Computed values

H₂O₂ + chlorinated monoclinic HfO₂(1̄11) system with 2.3 terminal and 6.9 bridging Cl per nm², 0.76 intact molecules per nm²
functional: ωB97M-V//r2SCAN+rVV10
remark: not checked against measurements
adsorption energy (negative if bound): -0.42 eV

hydroxylated α-Al2O3(0001), with 15.3 bridging OH per nm², Al atom (in AlBr; bonded to Br, and to 3 O of the surface) of the adsorbed product of the step O-H* + O-AlBr2* → (O)2AlBr* + HBr (earlier: AlBr3 monomer binds at O-H and loses Br as HBr), coverage 0.73 per nm²
functional: HSE06 ΔSCF on r2SCAN+rVV10 geometries
remark: its lab check passed, but had no case like this; its calibration, in a metal, may not carry over; the product may have lower forms
core-level Al 2p3/2 binding energy (from the vacuum level of the adsorbate-free surface, calibrated to one measured line): 77.82 eV

amorphous In-Zn oxide (In:Zn = 5:1), In atom (bonded to 5 O; 3.53 Å from the defect) at interstitial H (charge -1; as H on metal; nearest metals In at 1.8 Å, In at 1.9 Å, Zn at 2.2 Å, Zn at 3.5 Å and In at 3.5 Å)
functional: HSE06 on r2SCAN geometries
remark: such values missed their lab check, which had only other elements; a learned potential made the glass; usually not the lowest form at this charge; the sign means little, as η is near 1
quadrupole coupling C_Q of ¹¹⁵In: -128 MHz

Br transfer from adsorbed SiBrN(CH₃)₂ to the Si/Ti-terminated C54-TiSi₂(131) surface (unit cell with a < b < c) to give SiN(CH₃)₂* and Br*
functional: rev-vdW-DF2
remark: an earlier saddle may be higher
Si-Br distance in the transition state (breaking bond): 3.64 Å
magnitude of the transition state's imaginary frequency (rigid slab): 38 cm-1
net Bader charge on the adsorbate in the transition state: -0.53 e
zero-point correction to the forward barrier: -0.02 eV